Calculated properties

With PBEsol+SOC, we obtain for gadolinium incorporated on the tungsten sublattice (Gd_W) in hexagonal tungsten silicide (1 of 9 replaced) (remark: doubtful) a total spin magnetic moment of the cell of 6.99 Bohr magnetons, a maximum local spin moment of 6.717 Bohr magnetons and a maximum absolute local orbital moment of 0.004 Bohr magnetons. Calculations on a neutral scandium vacancy (V_Sc) (site 4 of 4) in GaInSc4N6 [Pmm2] (supercell size: 24 atoms) with WC (remark: doubtful) yield a total spin magnetic moment of the cell of 0.357 Bohr magnetons and a maximum local spin moment of 0.106 Bohr magnetons. Calculations on a Re-for-Se substitution (site 2 of 2) in 3R-gallium selenide (substitution level 1/14) with r²SCAN yield a total spin magnetic moment of the cell of 3 Bohr magnetons. Calculations on rhenium incorporated on the silicon sublattice (Re_Si) in zinc orthosilicate (Zn2SiO4) [I-42d] (1 of 4 replaced) with DFT-LDA (remark: doubtful: the moment doesn't fit the electron count, so bands are partly filled on this k-mesh) yield a total spin magnetic moment of the cell of 1.263 Bohr magnetons and a maximum local spin moment of 0.970 Bohr magnetons. With GGA-PBEsol, we obtain for a neutral Cs interstitial in CsKSeF6 [P312] (27-atom cell) a total spin magnetic moment of the cell of 1 Bohr magnetons and a maximum local spin moment of 0.094 Bohr magnetons. With v2-sregTM, we obtain for Be substituting for B (site 2 of 2) in Ba5B4O10F2 [C2/c] (1 in 8) a total spin magnetic moment of the cell of 1.036 Bohr magnetons and a maximum local spin moment of 0.416 Bohr magnetons. Calculations on Ti substituting for Sc in ScIn2N3 [P-3m1] (1 in 4) with GGA-PBEsol (remark: doubtful: the moment doesn't fit the electron count, so bands are partly filled on this k-mesh) yield a total spin magnetic moment of the cell of 0.833 Bohr magnetons and a maximum local spin moment of 0.467 Bohr magnetons. With mBEEF, we obtain for bismuth incorporated on the selenium sublattice (Bi_Se) in Ag2BeGeSe4 [I-4] (1 of 16 replaced) a total spin magnetic moment of the cell of 1 Bohr magnetons and a maximum local spin moment of 0.285 Bohr magnetons.